First-principles data

Compound & Space group & Case & Functional & Result \\
\hline
monoclinic Tb$_{3}$Co$_{2}$Ge$_{4}$ & C2/m, #12 & (0 0 1) surface plane & DFT (r2SCAN) & r2SCAN E$_{ads}$(H$_{2}$O, molecular) -0.91 eV \\
tetragonal Ti$_{7}$V$_{16}$WO$_{32}$ & I-42m, #121 & - & r2SCAN+U & ρ 4.92 g cm⁻³; ΔE vs. competing phases 58 meV/atom \\